Within DFT-r2SCAN, YSbF6 in Pm is found to have a hydrostatic piezoelectric coefficient of 11.3 pC/N, a largest piezoelectric shear coefficient of 43.5 pC/N and a largest coupling of a shear thickness vibration of 15.2 %.

Pr6O7Se2 in P31m was studied in DFT-r2SCAN, where its hydrostatic piezoelectric coefficient equals 7.1 pC/N, its least principal strain coefficient in a field along the polar axis equals 0.2 pC/N, its largest piezoelectric shear coefficient equals 5.0 pC/N and its largest coupling of a shear thickness vibration equals 1.1 %.

molybdic anhydride in R3c was studied in DFT-r2SCAN, where its hydrostatic piezoelectric coefficient equals 11.5 pC/N, its least principal strain coefficient in a field along the polar axis equals 2.0 pC/N, its largest piezoelectric shear coefficient equals 342.1 pC/N and its largest coupling of a shear thickness vibration equals 77.2 %.

Within DFT-r2SCAN, hexagonal rubidium hexafluorogermanate in P63mc is found to have a hydrostatic piezoelectric coefficient of 1.5 pC/N, a least principal strain coefficient in a field along the polar axis of -1.1 pC/N, a largest piezoelectric shear coefficient of 1.9 pC/N and a largest coupling of a shear thickness vibration of 0.1 %.